TaWS4 (Pmmn), sheet, 3 layers by r2SCAN+D3(BJ)+SOC → mean density of states in a window of roughly ±0.2 eV centred on EF 0.373 states/eV per atom
Ag₃Al₅ (Cm) by r2SCAN+SOC → mean density of states in a window of roughly ±0.2 eV centred on EF 0.239 states/eV per atom
Ti6CN2 (P42/mnm), (001) surface, 4.6 Å film by DFT-PBEsol → mean density of states in a window of roughly ±0.2 eV centred on EF 1.098 states/eV per atom
Co₄NiCu₂ (11-20) surface (R3m), 3.7 Å thin film by r2SCAN+rVV10 → mean density of states in a window of roughly ±0.2 eV centred on EF 0.614 states/eV per atom, highest spin moment of any atom 2.135 μB
MgYRh (10-10) surface (P-62m), 18.8 Å thin film by r2SCAN+SOC → mean density of states in a window of roughly ±0.2 eV centred on EF 0.493 states/eV per atom
Hf₂IrPd, (001) surface slab, ~9 Å thick, indexed on the ordered crystal's axes by DFT-r2SCAN → mean density of states in a window of roughly ±0.2 eV centred on EF 0.633 states/eV per atom
CrMnIrSi, (110) surface slab, roughly 8 angstroms thick by DFT-PBEsol (remark: doubtful) → mean density of states in a window of roughly ±0.2 eV centred on EF 0.617 states/eV per atom, spin polarization ratio near the Fermi energy 38.94 %, highest spin moment of any atom 3.312 μB
FeIr₃Zn₂ (010) surface (Cmmm), 6.3 Å thin film by DFT-PBEsol → mean density of states in a window of roughly ±0.2 eV centred on EF 0.979 states/eV per atom, spin polarization ratio near the Fermi energy -8.06 %, highest spin moment of any atom 2.955 μB
Y₃Ir (010) surface (Pnma), 9.2 Å thin film by DFT-r2SCAN → mean density of states in a window of roughly ±0.2 eV centred on EF 1.286 states/eV per atom
Rh2Zn4GeSi (P-6m2), (11-20) surface, 4.1 Å film by DFT-HSE06 → mean density of states in a window of roughly ±0.2 eV centred on EF 0.497 states/eV per atom
CaAuAs (P-6m2), (11-20) surface, 10.8 Å film by DFT-r2SCAN → mean density of states in a window of roughly ±0.2 eV centred on EF 0.236 states/eV per atom
PdAgSn2 (P-3m1) by DFT-HSE06 → mean density of states in a window of roughly ±0.2 eV centred on EF 0.300 states/eV per atom, mean magnitude of the group velocity on the Fermi surface 11.61 10⁵ m/s
VSn₂, (0001) surface slab, thickness ~7 Å, Pb replacing the outermost Sn atoms by DFT-HSE06 (remark: doubtful) → mean density of states in a window of roughly ±0.2 eV centred on EF 0.369 states/eV per atom, spin polarization ratio near the Fermi energy -40.66 %
Pd₃Ag₄ (Immm) by DFT-r2SCAN → mean density of states in a window of roughly ±0.2 eV centred on EF 0.327 states/eV per atom
TiAl3-type VPd₃ (100) surface, 3.8 Å thin film by DFT-PBEsol (remark: not the ground state) → mean density of states in a window of roughly ±0.2 eV centred on EF 1.186 states/eV per atom, spin polarization ratio near the Fermi energy 27.03 %, highest spin moment of any atom 1.177 μB
ScTiIr (100) surface (Pnma), 9.7 Å thin film by DFT-HSE06 → mean density of states in a window of roughly ±0.2 eV centred on EF 0.611 states/eV per atom